Calculated properties

beta-SiB3
functional: r²SCAN
static dielectric constant: 12

PBr7 (space group Pnma)
functional: r²SCAN and r²SCAN+rVV10
static dielectric constant: 10

Sm2Mo3O12 (space group C2/c)
functional: r²SCAN
static dielectric constant: 12
measured: Sm2Mo3O12 (phase not stated): static permittivity 12 (298 K)

NbO2 (space group I4_1/a)
functional: r²SCAN
static dielectric constant: 28
measured: NbO2 (low-temperature phase (distorted rutile), I41/a): static permittivity 28 (in the basal plane, 298 K, IR reflectance oscillator fit)

SrYO(BO3) (space group Pnma)
functional: r²SCAN
static dielectric constant: 11

Ba3Te2S (space group Immm)
functional: r²SCAN and r²SCAN+rVV10
static dielectric constant: 14

Mg2ScCr3Se8 (space group R-3m)
functional: r²SCAN and PBEsol+U
static dielectric constant: 14

MnY2O2Se2 (space group P-4m2)
functional: r²SCAN and HSE06
static dielectric constant: 17

PbSb2O6-type CaSb2O6 (space group P-31m)
functional: r²SCAN
static dielectric constant: 9

NaLa2TaO6 (space group P21/c)
functional: r²SCAN
static dielectric constant: 26

C2H6BaN8O4 (space group C2/c)
functional: r²SCAN and r²SCAN+rVV10
static dielectric constant: 6

Zn2TeO3F2 (space group Pnma)
functional: r²SCAN
static dielectric constant: 11

Pt3MgO6 (space group Cmmm)
functional: r²SCAN
static dielectric constant: 14

CrSrTeO6 (space group P-31c)
functional: r²SCAN and HSE06
static dielectric constant: 11

Ru3Hf2Sb2 (space group R3m)
functional: r²SCAN
static dielectric constant: 42

Al3Li4Ge3O12Cl (space group P-43n)
functional: r²SCAN
static dielectric constant: 5

MnZnLa2O6 (space group P2_1/c)
functional: r²SCAN+U and HSE06
static dielectric constant: 26

In2ZnSe3S (space group P1)
functional: r²SCAN and r²SCAN+rVV10
static dielectric constant: 10

CdCu2GeS4 (space group I-42m)
functional: r²SCAN
static dielectric constant: 11

TiMn2Ba3O9 (space group P6_3/mmc)
functional: r²SCAN+U and HSE06
static dielectric constant: 36

SrTeS3 (space group Pna21)
functional: r²SCAN and r²SCAN+rVV10
static dielectric constant: 14

beta′-NiLiPO4
functional: r²SCAN+U and HSE06
static dielectric constant: 8
measured: NiLiPO4 (Pnma): static permittivity 5.18 (ceramic, microwave frequency, sintered at 825 C, over 95% dense)

B3AsO6 (space group C2)
functional: r²SCAN
static dielectric constant: 14

TiSe2O6 (space group P2_1/c)
functional: r²SCAN
static dielectric constant: 27

Fe8CoZn3O16 (space group P-4m2)
functional: r²SCAN+U and HSE06
static dielectric constant: 15

ordered Mg0.5Zn0.5Te (space group Pmn2_1)
functional: r²SCAN and r²SCAN+rVV10
static dielectric constant: 9

TiSc3Ag3Se8 (space group R-3m)
functional: r²SCAN
static dielectric constant: 50

BaH2SiP4O14 (space group P-1)
functional: r²SCAN
static dielectric constant: 7

LiBaPO4 (space group P31c)
functional: r²SCAN
static dielectric constant: 9

NiFeZr2Sb2 (space group R3m)
functional: r²SCAN
static dielectric constant: 28

Y2GeRuO8 (space group C2)
functional: r²SCAN and HSE06
static dielectric constant: 36

InLuBa2Se5 (space group Cmc2_1)
functional: r²SCAN and r²SCAN+rVV10
static dielectric constant: 13